Simulation summary

formula	symmetry	case	functional	remark	result
rock-salt AlN co-doped with 8.33 at.% In and 8.33 at.% La (cation basis)	-	fully relaxed, single Al40In4La4N48 SQS	r2SCAN+rVV10	not checked against measurements	lattice constant a 4.274 Å
ZrB2	P6/mmm	Si migration by the interstitial mechanism	DFT-r2SCAN	-	Bader charge of Si (at the transition state) 1.31 e; magnetic moment of Si (at the transition state) 0 μB; relaxation volume (at the transition state) 23.5 Å³; shortest Si-B distance (at the transition state) 1.76 Å; shortest Si-Zr distance (at the transition state) 2.23 Å
Ga-Zn-O in the amorphous phase (Ga:Zn at. ratio 1:2)	-	Zn atom (bonded to 4 O; 2.46 Å from the defect) at interstitial H (charge -1; as a hydroxyl; nearest metals Zn at 2.5 Å, Ga at 2.5 Å, Zn at 2.6 Å, Ga at 2.7 Å and Zn at 2.8 Å)	LAK on r2SCAN geometries	such values missed their lab check; a learned potential made the glass; it may ionize in a larger cell; metals trap two of the electrons, and in HSE06 such forms are almost never as stable as charge +1	quadrupole coupling C_Q of ⁶⁷Zn -19.1 MHz
diamond cubic Si	-	Sn-Cl pair (Sn_Si–Cl_i), μ_tot(q = +1) = 0 μB, μ_tot(q = 0) = 1 μB	DFT-HSE06	the pair isn't bound at some charges; depends on the cell's size	transition level above valence band (+1/0) 1.09 eV; transition level below conduction band (+1/0) 0.05 eV
sapphire (Al2O3)	-	C substitutional on Al (C_Al), charge state -1, free-carrier scattering neglected, defect concentration 1 × 10²⁰ cm⁻³, directionally averaged	r2SCAN + T-matrix and Boltzmann transport	this method missed its lab check on dopants that give free carriers; the defect's scattering is probably a little low	reduction of the lattice thermal conductivity at 300 K 24 %; added thermal resistivity at 300 K 7.9 m K/kW
cubic ZrN	No. 225	interstitial P (P_i) diffusion, P on the N site with that atom kicked out in the ground state, at the highest saddle point for 3D diffusion, where P has 2 N and 2 Zr neighbors	DFT-r2SCAN	-	Bader charge of P -0.07 e; Bader volume of P 12.1 Å³
amorphous In-Zn oxide (In:Zn = 1:1)	-	O atom (neighbours Zn at 1.92 Å (which has 3 O), In at 2.21 Å (6 O), In at 2.22 Å (5 O), In at 2.48 Å (4 O); 2.47 Å from the defect) at an O vacancy holding one H (charge +1; as H on metal; the missing O was bonded to 1 In and 2 Zn; nearest metals Zn at 1.8 Å, In at 2.1 Å, Zn at 2.4 Å, Zn at 3.4 Å and Zn at 3.5 Å)	DFT-r2SCAN	not checked against measurements; a learned potential made the glass; the structure isn't a minimum in HSE06; without the cell's charged background, about 0.2 eV higher per unit of positive charge; with the core hole its sign may differ	initial-state O 1s binding-energy shift (relative to its element's mean in the defect-free film) 0.23 eV; initial-state O 1s binding-energy shift (relative to the same atom without the defect) 0.59 eV
antipolar HfO2 (orthorhombic, Pbca, No. 61) with cation-site occupancies of 12.5% Y and 6.25% Ti and a compensating O-site vacancy fraction of 3.12%	-	fully relaxed, single Hf26Y4Ti2O62 SQS	r2SCAN+rVV10	not checked against measurements; the polar phase is strongly distorted	energy relative to the polar Pca21 phase -10.4 meV per formula unit
gas-phase conversion of BBr2Cl to BBrCl2 via protonolysis by HCl with release of HBr	-	-	ωB97X-D3(BJ)	-	activation entropy at 298 K and 1 bar (from separated reactants, singlet path) -138.4 J/(mol K); zero-point contribution to the activation enthalpy (from separated reactants, singlet path) -4.0 kJ/mol
CuAu-I ordered InGaAs2	-	Re substitutional on Ga (Re_Ga), μ_tot(q = +1) = 1 μB, μ_tot(q = 0) = 0 μB	DFT-HSE06	such values missed their lab check	emission width at 0 K (electron capture at charge +1) 0.09 eV; emission width at 0 K (hole capture at charge 0) 0.09 eV
solid Zr(C11H19O4)2(NMe2)2 (C11H19O4 has SMILES CC(C)(C)OC(=O)C=C([O-])OC(C)(C)C)	-	molecular crystal, space group P-1, 4 formula units per primitive cell, hypothetical packing copied from the Ti analogue	r2SCAN-D4//rev-vdW-DF2	the same calculation in rev-vdW-DF2 missed its lab check on differences between like compounds	static sublimation energy (no vibrations) 122.7 kJ/mol; sublimation enthalpy at 298 K (estimated as the static energy minus 2RT) 117.8 kJ/mol; D4 dispersion part of the static sublimation energy 92.7 kJ/mol
vitreous Al3O3N	-	one N2 molecule, min.-energy site, 1 cell, d(center–nearest atom) = 2.08 Å in pristine glass, min. contact d(N···O) = 2.34 Å	r2SCAN on r2SCAN+rVV10 geometries	not checked against measurements; a learned potential made the glass; for the intact gas, which may also react with the glass	solution energy (from the free gas, negative if bound) 2.11 eV
monoclinic HfO2	-	La-Li pair (La_Hf–Li_i), charge +1, spin 1/2, about C1 symmetry, nucleus: La with 7 O at 2.23 to 2.47 Å, part of the defect, 4.44 Å from the atom with the most spin	PBEsol on HSE06 geometries	-	net spin on the atom (in its Voronoi cell) 0.015 electrons
OH/H-terminated Ge(100)-(2×1) (one of each per dimer, all OH on the same side of the dimer row)	-	O atom (bonded to Mo; accepting an H bond from O; one of 2 alike) of intact adsorbed MoO2Cl2, adsorbed at a surface density of 0.78 × 10¹⁴ per cm²	r2SCAN ΔSCF on r2SCAN+rVV10 geometries	not checked against measurements	initial-state part of the O 1s shift (relative to O bonded to Mo in gaseous MoO2Cl2) -0.64 eV
gaseous GeF4(NCMe)	-	name: (acetonitrile)tetrafluorogermanium	binary-encounter-Bethe (BEB) theory on G0W0 levels//ωB97X-D3(BJ)	not checked against measurements	electron-impact ionization rate coefficient (Maxwellian electrons, kT = 2 eV) 4.5e-17 m³/s; electron-impact ionization rate coefficient (Maxwellian electrons, kT = 3 eV) 7.3e-16 m³/s; electron-impact ionization rate coefficient (Maxwellian electrons, kT = 5 eV) 8e-15 m³/s; electron-impact ionization rate coefficient (Maxwellian electrons, kT = 10 eV) 6.1e-14 m³/s
ZnO in the flat-layer P6_3/mmc-type hexagonal structure (planarity imposed), with Na on 16.7% and Ga on 16.7% of cation sites	-	fully relaxed, single Zn32Na8Ga8O48 SQS	r2SCAN+rVV10	-	volume per cation site 22.88 Å³; c/a ratio 1.263